Simulation summary

1. CsFePdF6 (Imma): DFT (r2SCAN) largest atomic moment 3.97 μB, magnetisation 0.23 T, lead of parallel spins over the best other order 8 meV per magnetic atom